MnP-type RhSb, r2SCAN-relaxed structure, b < a < c | GGA-PBEsol | ballistic conductance per unit area across the (001) plane: 0.357 ×10¹⁵ S/m² | ballistic conductance per unit area across the (100) plane: 0.313 ×10¹⁵ S/m² | ballistic conductance per unit area across the (010) plane: 0.370 ×10¹⁵ S/m² | ballistic conductance per unit area across the (110) plane: 0.367 ×10¹⁵ S/m² | ballistic conductance per unit area across the (101) plane: 0.353 ×10¹⁵ S/m² | ballistic conductance per unit area across the (011) plane: 0.378 ×10¹⁵ S/m²
ZrPtAl (P-62m), r2SCAN structure | HSE06 | ballistic conductance per unit area across the (0001) plane: 0.640 ×10¹⁵ S/m² | ballistic conductance per unit area across the (10-10) plane: 0.272 ×10¹⁵ S/m² | ballistic conductance per unit area across the (11-20) plane: 0.264 ×10¹⁵ S/m² | ballistic conductance per unit area across the (10-11) plane: 0.566 ×10¹⁵ S/m²
Tl₃Ca₇N₂ (No. 65), r2SCAN-relaxed structure, c < a < b | r²SCAN | ballistic conductance per unit area across the (111) plane: 0.398 ×10¹⁵ S/m²
Sc2Au2Sn (P4/mbm), r2SCAN structure | HSE06 | ballistic conductance per unit area across the (001) plane: 0.627 ×10¹⁵ S/m² | ballistic conductance per unit area across the (100) plane: 0.209 ×10¹⁵ S/m² | ballistic conductance per unit area across the (110) plane: 0.204 ×10¹⁵ S/m² | ballistic conductance per unit area across the (101) plane: 0.589 ×10¹⁵ S/m² | ballistic conductance per unit area across the (111) plane: 0.558 ×10¹⁵ S/m²
LaAg2Si2 (I4/mmm), r2SCAN structure | r2SCAN + SOC | ballistic conductance per unit area across the (001) plane: 0.360 ×10¹⁵ S/m² | ballistic conductance per unit area across the (100) plane: 0.354 ×10¹⁵ S/m² | ballistic conductance per unit area across the (110) plane: 0.343 ×10¹⁵ S/m² | ballistic conductance per unit area across the (101) plane: 0.362 ×10¹⁵ S/m² | ballistic conductance per unit area across the (111) plane: 0.353 ×10¹⁵ S/m²
CsCl-type RuTi, structure optimized with r2SCAN | r²SCAN | ballistic conductance per unit area across the (001) plane: 0.457 ×10¹⁵ S/m² | ballistic conductance per unit area across the (110) plane: 0.451 ×10¹⁵ S/m² | ballistic conductance per unit area across the (111) plane: 0.455 ×10¹⁵ S/m²
ThCr2Si2-type Co₂SrSi₂, structure optimized with r2SCAN | LAK | ballistic conductance per unit area across the (001) plane: 0.374 ×10¹⁵ S/m² | ballistic conductance per unit area across the (100) plane: 0.315 ×10¹⁵ S/m² | ballistic conductance per unit area across the (110) plane: 0.316 ×10¹⁵ S/m² | ballistic conductance per unit area across the (101) plane: 0.342 ×10¹⁵ S/m² | ballistic conductance per unit area across the (111) plane: 0.325 ×10¹⁵ S/m²
Ca2In (Pnma), r2SCAN structure, axes b < a < c | r2SCAN + SOC | ballistic conductance per unit area across the (001) plane: 0.126 ×10¹⁵ S/m² | ballistic conductance per unit area across the (100) plane: 0.184 ×10¹⁵ S/m² | ballistic conductance per unit area across the (010) plane: 0.185 ×10¹⁵ S/m² | ballistic conductance per unit area across the (110) plane: 0.180 ×10¹⁵ S/m² | ballistic conductance per unit area across the (101) plane: 0.163 ×10¹⁵ S/m² | ballistic conductance per unit area across the (011) plane: 0.172 ×10¹⁵ S/m²
L12 SnPt₃, structure optimized with r2SCAN | LAK (remark: the lattice has imaginary phonons at 295 K in one or more functionals) | ballistic conductance per unit area across the (001) plane: 0.210 ×10¹⁵ S/m² | ballistic conductance per unit area across the (110) plane: 0.237 ×10¹⁵ S/m² | ballistic conductance per unit area across the (111) plane: 0.240 ×10¹⁵ S/m²
sodium thallide (NaTl) (No. 194), structure optimized with r2SCAN | r2SCAN + SOC (remark: its Fermi surface is small, so slight doping could change this greatly) | ballistic conductance per unit area across the (0001) plane: 0.0177 ×10¹⁵ S/m² | ballistic conductance per unit area across the (10-10) plane: 0.0370 ×10¹⁵ S/m² | ballistic conductance per unit area across the (11-20) plane: 0.0385 ×10¹⁵ S/m² | ballistic conductance per unit area across the (10-11) plane: 0.0348 ×10¹⁵ S/m²
Zn₃Au₆Sr₂ (No. 167), structure optimized with r2SCAN | LAK | ballistic conductance per unit area across the (0001) plane: 0.427 ×10¹⁵ S/m² | ballistic conductance per unit area across the (10-10) plane: 0.400 ×10¹⁵ S/m² | ballistic conductance per unit area across the (11-20) plane: 0.397 ×10¹⁵ S/m² | ballistic conductance per unit area across the (10-11) plane: 0.405 ×10¹⁵ S/m²
Ni₂TaTeSe (No. 62), r2SCAN-relaxed structure, b < a < c | r2SCAN + SOC (remark: without dispersion, so weakly bound layers or chains may lie too far apart) | ballistic conductance per unit area across the (001) plane: 0.0418 ×10¹⁵ S/m² | ballistic conductance per unit area across the (100) plane: 0.467 ×10¹⁵ S/m² | ballistic conductance per unit area across the (010) plane: 0.398 ×10¹⁵ S/m² | ballistic conductance per unit area across the (110) plane: 0.408 ×10¹⁵ S/m² | ballistic conductance per unit area across the (101) plane: 0.437 ×10¹⁵ S/m² | ballistic conductance per unit area across the (011) plane: 0.391 ×10¹⁵ S/m²
AuBa (No. 62), r2SCAN-optimized geometry with lattice parameters b < c < a | HSE06 | ballistic conductance per unit area across the (001) plane: 0.261 ×10¹⁵ S/m² | ballistic conductance per unit area across the (100) plane: 0.249 ×10¹⁵ S/m² | ballistic conductance per unit area across the (010) plane: 0.324 ×10¹⁵ S/m² | ballistic conductance per unit area across the (110) plane: 0.308 ×10¹⁵ S/m² | ballistic conductance per unit area across the (101) plane: 0.264 ×10¹⁵ S/m² | ballistic conductance per unit area across the (011) plane: 0.300 ×10¹⁵ S/m²
AlPtY (No. 62), r2SCAN-relaxed structure, b < a < c | r2SCAN + SOC | ballistic conductance per unit area across the (001) plane: 0.238 ×10¹⁵ S/m² | ballistic conductance per unit area across the (100) plane: 0.365 ×10¹⁵ S/m² | ballistic conductance per unit area across the (010) plane: 0.393 ×10¹⁵ S/m² | ballistic conductance per unit area across the (110) plane: 0.397 ×10¹⁵ S/m² | ballistic conductance per unit area across the (101) plane: 0.334 ×10¹⁵ S/m² | ballistic conductance per unit area across the (011) plane: 0.361 ×10¹⁵ S/m²
Rh₃YSi₂ (No. 191), structure optimized with r2SCAN | r2SCAN + SOC | ballistic conductance per unit area across the (0001) plane: 0.711 ×10¹⁵ S/m² | ballistic conductance per unit area across the (10-10) plane: 0.252 ×10¹⁵ S/m² | ballistic conductance per unit area across the (11-20) plane: 0.256 ×10¹⁵ S/m² | ballistic conductance per unit area across the (10-11) plane: 0.593 ×10¹⁵ S/m²
ScRh3Si7 (R-3c), r2SCAN structure | r2SCAN + SOC | ballistic conductance per unit area across the (0001) plane: 0.0768 ×10¹⁵ S/m² | ballistic conductance per unit area across the (10-10) plane: 0.135 ×10¹⁵ S/m² | ballistic conductance per unit area across the (11-20) plane: 0.133 ×10¹⁵ S/m² | ballistic conductance per unit area across the (10-11) plane: 0.132 ×10¹⁵ S/m²
NiNbSi (No. 62), r2SCAN-relaxed structure, b < a < c | GGA-PBEsol | ballistic conductance per unit area across the (001) plane: 0.399 ×10¹⁵ S/m² | ballistic conductance per unit area across the (100) plane: 0.505 ×10¹⁵ S/m² | ballistic conductance per unit area across the (010) plane: 0.359 ×10¹⁵ S/m² | ballistic conductance per unit area across the (110) plane: 0.391 ×10¹⁵ S/m² | ballistic conductance per unit area across the (101) plane: 0.466 ×10¹⁵ S/m² | ballistic conductance per unit area across the (011) plane: 0.374 ×10¹⁵ S/m²
Pd₂SrP₂ (No. 139), structure optimized with r2SCAN | LAK | ballistic conductance per unit area across the (001) plane: 0.630 ×10¹⁵ S/m² | ballistic conductance per unit area across the (100) plane: 0.478 ×10¹⁵ S/m² | ballistic conductance per unit area across the (110) plane: 0.483 ×10¹⁵ S/m² | ballistic conductance per unit area across the (101) plane: 0.515 ×10¹⁵ S/m² | ballistic conductance per unit area across the (111) plane: 0.498 ×10¹⁵ S/m²
LaAuSb (P63/mmc), r2SCAN structure | r2SCAN + SOC (remark: without dispersion, so weakly bound layers or chains may lie too far apart; its Fermi surface is small, so slight doping could change this greatly) | ballistic conductance per unit area across the (0001) plane: 0.0126 ×10¹⁵ S/m² | ballistic conductance per unit area across the (10-10) plane: 0.0201 ×10¹⁵ S/m² | ballistic conductance per unit area across the (11-20) plane: 0.0200 ×10¹⁵ S/m² | ballistic conductance per unit area across the (10-11) plane: 0.0199 ×10¹⁵ S/m²
Au₃Zr (No. 59), with lattice parameters ordered a < b | r2SCAN + SOC (remark: not checked against measurements) | ballistic conductance per unit area across the (111) plane: 0.479 ×10¹⁵ S/m² | ⟨G/A⟩ in the ballistic limit, averaged over all plane normals: 0.493 ×10¹⁵ S/m²
CoLuC₂ (No. 38), r2SCAN-relaxed structure, a < b < c | r2SCAN + SOC | ballistic conductance per unit area across the (001) plane: 0.272 ×10¹⁵ S/m² | ballistic conductance per unit area across the (100) plane: 0.451 ×10¹⁵ S/m² | ballistic conductance per unit area across the (010) plane: 0.247 ×10¹⁵ S/m² | ballistic conductance per unit area across the (110) plane: 0.399 ×10¹⁵ S/m² | ballistic conductance per unit area across the (101) plane: 0.421 ×10¹⁵ S/m² | ballistic conductance per unit area across the (011) plane: 0.291 ×10¹⁵ S/m²
C54 titanium disilicide (No. 70), r2SCAN-relaxed structure, a < b < c | r²SCAN | ballistic conductance per unit area across the (001) plane: 0.535 ×10¹⁵ S/m² | ballistic conductance per unit area across the (100) plane: 0.672 ×10¹⁵ S/m² | ballistic conductance per unit area across the (010) plane: 0.593 ×10¹⁵ S/m² | ballistic conductance per unit area across the (110) plane: 0.656 ×10¹⁵ S/m² | ballistic conductance per unit area across the (101) plane: 0.644 ×10¹⁵ S/m² | ballistic conductance per unit area across the (011) plane: 0.612 ×10¹⁵ S/m²
AuTl2 (I4/mcm), r2SCAN structure | HSE06 | ballistic conductance per unit area across the (001) plane: 0.430 ×10¹⁵ S/m² | ballistic conductance per unit area across the (100) plane: 0.493 ×10¹⁵ S/m² | ballistic conductance per unit area across the (110) plane: 0.492 ×10¹⁵ S/m² | ballistic conductance per unit area across the (101) plane: 0.445 ×10¹⁵ S/m² | ballistic conductance per unit area across the (111) plane: 0.458 ×10¹⁵ S/m²
PdMg₃ (No. 185), structure optimized with r2SCAN | HSE06 | ballistic conductance per unit area across the (0001) plane: 0.637 ×10¹⁵ S/m² | ballistic conductance per unit area across the (10-10) plane: 0.577 ×10¹⁵ S/m² | ballistic conductance per unit area across the (11-20) plane: 0.593 ×10¹⁵ S/m² | ballistic conductance per unit area across the (10-11) plane: 0.623 ×10¹⁵ S/m²
SnNiSc (No. 62), r2SCAN-relaxed structure, b < a < c | HSE06 | ballistic conductance per unit area across the (001) plane: 0.324 ×10¹⁵ S/m² | ballistic conductance per unit area across the (100) plane: 0.431 ×10¹⁵ S/m² | ballistic conductance per unit area across the (010) plane: 0.500 ×10¹⁵ S/m² | ballistic conductance per unit area across the (110) plane: 0.478 ×10¹⁵ S/m² | ballistic conductance per unit area across the (101) plane: 0.398 ×10¹⁵ S/m² | ballistic conductance per unit area across the (011) plane: 0.464 ×10¹⁵ S/m²
Pb₃Ba (No. 166), structure optimized with r2SCAN | GGA-PBEsol | ballistic conductance per unit area across the (0001) plane: 0.485 ×10¹⁵ S/m² | ballistic conductance per unit area across the (10-10) plane: 0.273 ×10¹⁵ S/m² | ballistic conductance per unit area across the (11-20) plane: 0.268 ×10¹⁵ S/m² | ballistic conductance per unit area across the (10-11) plane: 0.281 ×10¹⁵ S/m²
Cu₄La₅P₄O₄Cl₂ (No. 139), structure optimized with r2SCAN | HSE06 | ballistic conductance per unit area across the (001) plane: 0.00121 ×10¹⁵ S/m² | ballistic conductance per unit area across the (100) plane: 0.179 ×10¹⁵ S/m² | ballistic conductance per unit area across the (110) plane: 0.152 ×10¹⁵ S/m² | ballistic conductance per unit area across the (101) plane: 0.178 ×10¹⁵ S/m² | ballistic conductance per unit area across the (111) plane: 0.151 ×10¹⁵ S/m²
gamma′-AlCu₃, r²SCAN geometry, a < c < b setting | HSE06 | ballistic conductance per unit area across the (001) plane: 0.936 ×10¹⁵ S/m² | ballistic conductance per unit area across the (100) plane: 1.06 ×10¹⁵ S/m² | ballistic conductance per unit area across the (010) plane: 0.947 ×10¹⁵ S/m² | ballistic conductance per unit area across the (110) plane: 1.01 ×10¹⁵ S/m² | ballistic conductance per unit area across the (101) plane: 1.02 ×10¹⁵ S/m² | ballistic conductance per unit area across the (011) plane: 0.963 ×10¹⁵ S/m²
NbPS (Immm), r2SCAN structure, axes a < b < c | HSE06 | ballistic conductance per unit area across the (001) plane: 0.124 ×10¹⁵ S/m² | ballistic conductance per unit area across the (100) plane: 0.296 ×10¹⁵ S/m² | ballistic conductance per unit area across the (010) plane: 0.298 ×10¹⁵ S/m² | ballistic conductance per unit area across the (110) plane: 0.310 ×10¹⁵ S/m² | ballistic conductance per unit area across the (101) plane: 0.288 ×10¹⁵ S/m² | ballistic conductance per unit area across the (011) plane: 0.287 ×10¹⁵ S/m²
TaNi3 (Pmmn), r2SCAN structure, axes a < c < b | GGA-PBEsol | ballistic conductance per unit area across the (001) plane: 0.352 ×10¹⁵ S/m² | ballistic conductance per unit area across the (100) plane: 0.614 ×10¹⁵ S/m² | ballistic conductance per unit area across the (010) plane: 0.688 ×10¹⁵ S/m² | ballistic conductance per unit area across the (110) plane: 0.608 ×10¹⁵ S/m² | ballistic conductance per unit area across the (101) plane: 0.541 ×10¹⁵ S/m² | ballistic conductance per unit area across the (011) plane: 0.544 ×10¹⁵ S/m²
Tl₅Ca₃ (No. 63), r2SCAN-relaxed structure, b < a < c | LAK | ballistic conductance per unit area across the (111) plane: 0.281 ×10¹⁵ S/m²
Cu₂YGe₂ (No. 139), structure optimized with r2SCAN | LAK | ballistic conductance per unit area across the (001) plane: 0.394 ×10¹⁵ S/m² | ballistic conductance per unit area across the (100) plane: 0.411 ×10¹⁵ S/m² | ballistic conductance per unit area across the (110) plane: 0.394 ×10¹⁵ S/m² | ballistic conductance per unit area across the (101) plane: 0.412 ×10¹⁵ S/m² | ballistic conductance per unit area across the (111) plane: 0.398 ×10¹⁵ S/m²